Computed values

H4 Hg2 Sr3 (102) in No. 139 / r2SCAN / surface energy γ: 0.51 J m⁻²
BiSnTe4 in P-3m1, (01-12) surface / r2SCAN / surface energy γ: 0.30 J m⁻²
Si11As4 in P-3m1, (10-11) surface / r2SCAN / surface energy γ: 1.21 J m⁻²
Ir1 Rh1 Sb2 Ta1 Y1 (013) in No. 24 / r2SCAN (remark: may be polar) / surface energy γ: 1.72 J m⁻²
Ag1 Al2 Li1 Te4 (101) in No. 82 / r2SCAN+rVV10 / surface energy γ: 0.47 J m⁻²
Cs2 Ge1 Pb1 (112) in No. 120 / r2SCAN / surface energy γ: 0.16 J m⁻²
Al2 O4 Pt5 (0001) in No. 164 / r2SCAN / surface energy γ: 1.27 J m⁻²
Ba6 Cd7 Ge30 K2 Sn9 (0001) in No. 146 / r2SCAN+rVV10 (remark: may be polar) / surface energy γ: 0.77 J m⁻²
SOF2 in P21/c, (101) surface / r2SCAN+rVV10 / surface energy γ: 0.15 J m⁻²
Al19 Fe7 Ga5 (210) in No. 6, no spin / r2SCAN (remark: may be polar) / surface energy γ: 1.61 J m⁻²
KAl2GeAs in P21/c, (102) surface / r2SCAN+rVV10 / surface energy γ: 0.57 J m⁻²
Co1 Ge1 Ni1 Sb1 Zr2 (10-1) in No. 11 / r2SCAN / surface energy γ: 1.57 J m⁻²